{"formula": "scheelite-type BaWO4", "xc": "PET-OMat-S (machine-learned potential)", "volume [Å³ per atom]": 17.7}